Task: estimate the DFT-PBE result for tetragonal ordered Cs<sub>0.5</sub>Rb<sub>0.5</sub>Br [P4/mmm] (4 + 4 superlattice) (remark: doubtful: the result may have an error that comes from the set-up or the analysis).
Answer: electron effective mass m* 0.41 m₀

Q: What does DFT-PBE give for monoclinic ordered In<sub>0.5</sub>Ga<sub>0.5</sub>N [Cm]?
A: The electron effective mass m* is 0.05 m₀.

Q: What does rev-vdW-DF2 give for trigonal ordered Hf<sub>0.5</sub>Zr<sub>0.5</sub>SnS<sub>2</sub>Se<sub>2</sub> [P3m1] (1 + 1 superlattice)?
A: The electron effective mass m* is 0.53 m₀.

Task: estimate the GLLB-SC result for BaPbTi2O6 [Pmc21] (2 + 2 superlattice).
Answer: electron effective mass m* 0.94 m₀

Q: What does DFT-PBE give for monoclinic ordered Cd<sub>0.5</sub>Mg<sub>0.25</sub>Zn<sub>0.25</sub>Se<sub>0.25</sub>Te<sub>0.75</sub> [Pm] (1 + 1 superlattice)?
A: The electron effective mass m* is 0.09 m₀.

Q: What does WC give for trigonal ScInGa<sub>2</sub>O<sub>6</sub> [P-3m1] (1 + 1 superlattice)?
A: The electron effective mass m* is 0.29 m₀.

Task: estimate the SCAN result for hexagonal GeSi<sub>2</sub>C<sub>3</sub> [P6<sub>3</sub>mc].
Answer: electron effective mass m* 0.45 m₀

Q: What does PBEsol+D3(BJ) give for orthorhombic Ga<sub>3</sub>SbPAs [Pmm2] (1 + 1 superlattice)?
A: The electron effective mass m* is 0.04 m₀.

Q: What does SCAN give for CdZnSSe [P3m1]?
A: The electron effective mass m* is 0.13 m₀.

Task: estimate the DFT-PBEsol result for monoclinic ordered SnS<sub>0.5</sub>Se<sub>0.25</sub>Te<sub>0.25</sub> [Pm] (remark: doubtful: the gap is so narrow that the bands may be inverted).
Answer: electron effective mass m* 0.19 m₀

Task: estimate the rVV10 result for hexagonal ordered W<sub>0.5</sub>Mo<sub>0.5</sub>SeS [P-6m2] (2 + 2 superlattice).
Answer: electron effective mass m* 0.46 m₀

Q: What does DFT-PBE give for A-type Y2O3 [P-3m1]?
A: The electron effective mass m* is 0.79 m₀.

Q: What does PBE+D3(BJ) give for trigonal Zn<sub>2</sub>PI [P3m1]?
A: The electron effective mass m* is 0.18 m₀.

Q: What does GLLB-SC give for orthorhombic ordered Si<sub>0.5</sub>Ge<sub>0.5</sub>O<sub>2</sub> [Pmma] (2 + 2 superlattice)?
A: The electron effective mass m* is 0.58 m₀.

Task: estimate the DFT (r2SCAN) result for InGa2AlAs2P2 [Pm] (1 + 1 superlattice).
Answer: electron effective mass m* 0.12 m₀

Q: What does RPBE give for trigonal Al<sub>2</sub>B<sub>2</sub>N<sub>2</sub>AsP [P3m1] (1 + 1 superlattice)?
A: The electron effective mass m* is 0.27 m₀.

Task: estimate the DFT-PBEsol result for monoclinic GeSiAs<sub>2</sub>O [Cc].
Answer: electron effective mass m* 0.35 m₀

Task: estimate the GLLB-SC result for MgZnCd2Se4 [Pm] (1 + 1 superlattice).
Answer: electron effective mass m* 0.14 m₀

Task: estimate the DFT (r2SCAN) result for hexagonal ScGaO<sub>3</sub> [P6<sub>3</sub>/mmc].
Answer: electron effective mass m* 0.40 m₀

Q: What does DFT (r2SCAN) give for tetragonal La<sub>2</sub>ScAlO<sub>6</sub> [P4/mmm] (2 + 2 superlattice)?
A: The electron effective mass m* is 0.65 m₀.

Q: What does DFT (r2SCAN) give for monoclinic OsAsP [P2/m] (1 + 1 superlattice)?
A: The electron effective mass m* is 0.75 m₀.

Task: estimate the DFT-PBE result for cubic RbSnBr<sub>3</sub> [Pm-3m].
Answer: electron effective mass m* 0.12 m₀

Q: What does DFT-PBEsol give for InGaSeS [Pm] (1 + 1 superlattice)?
A: The electron effective mass m* is 0.30 m₀.

Q: What does PBE+D3 give for trigonal LiGaSe<sub>2</sub> [P-3m1]?
A: The electron effective mass m* is 0.30 m₀.

Q: What does optB88-vdW give for Cu2ScGaO4 [P-6m2] (2 + 2 superlattice)?
A: The electron effective mass m* is 0.59 m₀.

Q: What does r²SCAN+D3(BJ) give for orthorhombic SbAsS<sub>2</sub>I<sub>2</sub> [Pmc2<sub>1</sub>] (2 + 2 superlattice)?
A: The electron effective mass m* is 0.32 m₀.

Q: What does revPBE give for cubic BaSrZnMoO<sub>6</sub> [F-43m] (1 + 1 superlattice)?
A: The electron effective mass m* is 1.55 m₀.

Q: What does DFT (LDA) give for hexagonal GeC [P-6m2]?
A: The electron effective mass m* is 0.35 m₀.

Q: What does DFT (LDA) give for hexagonal ordered CuIn<sub>0.5</sub>Ga<sub>0.5</sub>O<sub>2</sub> [P-6m2] (2 + 2 superlattice)?
A: The electron effective mass m* is 0.51 m₀.

Task: estimate the DFT (LDA) result for SiGeS4 [Pbcm] (2 + 2 superlattice).
Answer: electron effective mass m* 0.64 m₀

Q: What does revPBE give for monoclinic InAlO<sub>3</sub> [Cm]?
A: The electron effective mass m* is 0.24 m₀.

Q: What does DFT (r2SCAN) give for InGaPAs [Pmm2] (1 + 1 superlattice)?
A: The electron effective mass m* is 0.06 m₀.